When the ligand transfer F* + HBr → Br* + HF, which hands Br to a top Ga atom (originally bonded to 5 F) on 5-fold site on the GaF<sub>3</sub>(01-12) surface (2.01 nm^2 surface supercell) is calculated with transition-state theory on rev-vdW-DF2//r2SCAN+rVV10 (remark: r2SCAN+rVV10 missed its lab check on barriers; a higher saddle may lie on the way; a lower path may exist; the products lie above the transition state; the saddle covers only a later part of the step), the common logarithm of the reaction frequency per free site in s⁻¹ at 150 °C, gas supplied at 1 Torr is 4.3, the common logarithm of the reaction frequency per free site in s⁻¹ at 250 °C, gas supplied at 1 Torr is 3.9, the common logarithm of the reaction frequency per free site in s⁻¹ at 350 °C, gas supplied at 1 Torr is 3.7, the log₁₀ k at 150 °C (k in s⁻¹, from the initial state) is 4.0, the log₁₀ k at 250 °C (k in s⁻¹, from the initial state) is 5.8 and the log₁₀ k at 350 °C (k in s⁻¹, from the initial state) is 7.1. When one CO2 molecule in amorphous As2Se3 (at one cell's lowest site, centred 2.54 Å from the nearest atom of the undisturbed glass, closest contact O to As 2.93 Å) is calculated with rev-vdW-DF2 on r2SCAN+rVV10 geometries (remark: not checked against measurements; a learned potential made the glass), the dissolution energy (referenced to the free gas, negative if favorable) is -0.10 eV. We ran HSE06 on r2SCAN geometries on an O atom (bonded to 1 In and 3 Zn; 3.50 Å from the defect) at an O vacancy holding one H (charge +1; as H on metal; the missing O was bonded to 1 In and 3 Zn; nearest metals Zn at 2.1 Å, Zn at 2.2 Å, Zn at 2.4 Å, In at 2.4 Å and Zn at 3.1 Å) in amorphous oxide of In and Zn in the atomic ratio 1:5 (remark: such values missed their lab check; a learned potential made the glass) and found that its C_Q(¹⁷O) is 2.25 MHz. We ran DFT-HSE06 on an Al–vacancy defect pair (AlGa–VO) in monoclinic Ga<sub>2</sub>O<sub>3</sub> (with the O site 3-coordinated by Ga (⟨d⟩ = 1.91 Å) and the Ga site 6-coordinated by O (⟨d⟩ = 2.00 Å), net spin moment 0 μ_B at q = +2, 1 μ_B at q = +1, q = +2 metastable) (remark: one charge is never the lowest (negative U); the pair isn't bound at some charges; one vibration describes it poorly; the host also self-traps holes; from an extrapolated curve; such barriers missed their lab check, and real ones can be far lower) and found that its Marcus-theory energy barrier to hole capture, initial charge +1 is 0.13 eV.